Compound, Symmetry, Method, Formation energy [eV/atom]
monoclinic Cd6Hg3S8, #5, r2SCAN+rVV10, -0.59
cubic Al4LaSr, #216, r²SCAN, -0.40
Ca2IrAlP2, Ibam, vdW-DF3-opt2, -0.78
tetragonal CdAs, #139, r2SCAN+rVV10, 0.02